Simulation summary

[r2SCAN molecular dynamics] reconstructed clean β-Si3N4(0001), one impact of a neutral 15 eV Ar atom, incidence: normal, impact parameters: 1.78 Å (N, 0.8 Å deep) and 0.46 Å (Si, 1.9 Å deep), slab temperature: 0 K, depth origin: topmost host atom, positive downward (remark: one trajectory, not a mean): kinetic energy (KE) of the substrate atoms at a simulation time of 59.9 fs = 2.91 eV, kinetic energy (KE) of the substrate atoms at a simulation time of 76.7 fs = 3.09 eV, kinetic energy (KE) of the substrate atoms at a simulation time of 93.6 fs = 3.90 eV, kinetic energy (KE) of the substrate atoms at a simulation time of 107.6 fs = 5.06 eV, kinetic energy (KE) of the substrate atoms at a simulation time of 121.6 fs = 4.75 eV, kinetic energy (KE) of the substrate atoms at a simulation time of 135.7 fs = 3.90 eV
[r2SCAN molecular dynamics] surface obtained by adding 13.5 F atoms per nm² to pristine Si(100) with tilted dimers in p(2×2) order, one impact of a neutral 25 eV H atom, normal impact, aimed 0.1 Å from the top Si atom, perpendicular distances of the path 1.30 Å to F 0.8 Å above the top and 1.50 Å to F 0.6 Å above the top, slab temperature 0 K, depth zero at the host's highest atom, positive into the slab, negative above (remark: the pseudopotentials make the closest collision's repulsion too low; one trajectory, not a mean): kinetic energy (KE) of the substrate atoms at a simulation time of 0.1 fs = 0.00 eV, kinetic energy (KE) of the substrate atoms at a simulation time of 1 fs = 0.00 eV, kinetic energy (KE) of the substrate atoms at a simulation time of 2 fs = 0.00 eV, kinetic energy (KE) of the substrate atoms at a simulation time of 2.9 fs = 0.00 eV, kinetic energy (KE) of the substrate atoms at a simulation time of 4 fs = 0.13 eV, kinetic energy (KE) of the substrate atoms at a simulation time of 4.5 fs = 0.80 eV